At the harmonic transition-state theory on rev-vdW-DF2 level, the reaction RuOF* → RuO* + F* on Ru(0001) precovered with 5.9 I per nm² (1.02 nm² cell) (remark: this method missed its lab check on clean surfaces' barriers; the barrier may be too low, as DFT didn't follow the whole path) shows a log10 of the forward rate constant in s⁻¹ (200 °C) of 3.6, a log10 of the forward rate constant in s⁻¹ (300 °C) of 5.0, a log10 of the forward rate constant in s⁻¹ (400 °C) of 6.0 and a log10 of the backward rate constant in s⁻¹ (300 °C, per site at unit coverages) of 2.2.